Calculated properties

Calculations on BaMnAlIn2 intermetallic in P4/mmm, no. 123 with GGA-PBEsol yield a K_0 of 66 GPa.
With r2SCAN meta-GGA, we obtain for the cesium rubidium gadolinium telluride CsRb3Gd4Te8 in R-3m, no. 166 a K_0 of 29 GPa.
With MACE-MPA-0 (machine-learned potential), we obtain for Ta2AgCo3Ni2 intermetallic in Cmmm, no. 65 a K_0 of 218 GPa.
Calculations on AlGaWO6 in P-31c with PET-OMat-S+D3(BJ) (machine-learned potential) yield a K_0 of 198 GPa.